According to HSE06 hybrid DFT, Be2LiBO4 (No. 31) has a net magnetization of 0.00 μB per atom.

At the r2SCAN+rVV10 level, AgCo2Se4 (Fd-3m) shows a net magnetization of 0.00 μB per atom.

At the r2SCAN meta-GGA level, Cs2SrTaO3F3 (R3m) shows a net magnetization of 0.00 μB per atom.

According to r2SCAN meta-GGA, Ta4Ba5O14 (No. 65) (remark: the magnetic order is undecided) has a net magnetization of 0.03 μB per atom.